DFT results

HfNbFe3Al (R3m); r2SCAN; ρ_calc: 8.98 g/cm³; formation energy ΔE_cp relative to the most competing phases: 22 meV/atom; cohesive energy: 5.32 eV per atom; electronic density of states at the Fermi level N(E_F): 0.64 per eV per atom
BeSn2N2 (P1, No. 1); r2SCAN+rVV10; ρ_calc: 5.92 g/cm³; formation energy ΔE_cp relative to the most competing phases: 90 meV/atom; cohesive energy: 4.42 eV per atom; electronic density of states at the Fermi level N(E_F): 0.12 per eV per atom
zinc tin phosphide (ZnSnP2) (Pna21, No. 33); r2SCAN; ρ_calc: 4.52 g/cm³; formation energy ΔE_cp relative to the most competing phases: 10 meV/atom; cohesive energy: 3.14 eV per atom [experimental value: ZnSnP2 (chalcopyrite, I-42d): density = 4.527 g/cm³ (X-ray)]
LaAl3Te6 (I422, No. 97); r2SCAN+rVV10; ρ_calc: 4.96 g/cm³; cohesive energy: 3.90 eV per atom
Fe2GeO5 (P-1, No. 2); r2SCAN+U; ρ_calc: 4.95 g/cm³; formation energy ΔE_cp relative to the most competing phases: 28 meV/atom
Sc3AsSe6 (C2/m); r2SCAN+rVV10; ρ_calc: 4.68 g/cm³; formation energy ΔE_cp relative to the most competing phases: 25 meV/atom; cohesive energy: 4.68 eV per atom
CoGe7 (R-3m, No. 166); r2SCAN; ρ_calc: 5.80 g/cm³; formation energy ΔE_cp relative to the most competing phases: 90 meV/atom; cohesive energy: 3.92 eV per atom; electronic density of states at the Fermi level N(E_F): 0.32 per eV per atom
TiIn2Sn (P4/mmm, No. 123); r2SCAN; ρ_calc: 7.07 g/cm³; formation energy ΔE_cp relative to the most competing phases: 112 meV/atom; cohesive energy: 3.29 eV per atom; electronic density of states at the Fermi level N(E_F): 0.53 per eV per atom
NiSc2Se5 (Cm); r2SCAN+rVV10; ρ_calc: 5.26 g/cm³; formation energy ΔE_cp relative to the most competing phases: 69 meV/atom; cohesive energy: 4.65 eV per atom; electronic density of states at the Fermi level N(E_F): 0.19 per eV per atom
V2AgAl (Pmma, No. 51); r2SCAN; ρ_calc: 6.52 g/cm³; cohesive energy: 4.14 eV per atom; electronic density of states at the Fermi level N(E_F): 0.24 per eV per atom
La3Th4Ga3 (P63mc, No. 186); r2SCAN; ρ_calc: 8.66 g/cm³; formation energy ΔE_cp relative to the most competing phases: 98 meV/atom; cohesive energy: 4.72 eV per atom; electronic density of states at the Fermi level N(E_F): 1.18 per eV per atom
Cr2Ge (I4/mmm); r2SCAN; ρ_calc: 6.53 g/cm³; formation energy ΔE_cp relative to the most competing phases: 79 meV/atom; cohesive energy: 3.55 eV per atom; electronic density of states at the Fermi level N(E_F): 0.36 per eV per atom